Computed values

Calculations on Si2TiWZr (Cmmm, #65) with r2SCAN+rVV10 (remark: doubtful: it includes the strain energy of another functional's geometry) yield a formation energy per atom of -0.72 eV/atom.
With r2SCAN+SOC, we obtain for the (10-10) surface of ZrNb2CN2 (P-3m1) (8.2 Å film) a density of states within about 0.2 eV of the Fermi energy of 0.319 states/eV per atom.
Calculations on the (010) surface plane of ordered GaP0.2As0.6Sb0.2 (Cm, #8) (film thickness 8.1 Å) with r2SCAN yield an EA of 3.94 eV.
With PBEsol, we obtain for CoNi2PtSi5 (P3m1, #156) a lowest optical phonon frequency at Γ (imaginary shown as negative) of 72.52 cm⁻¹.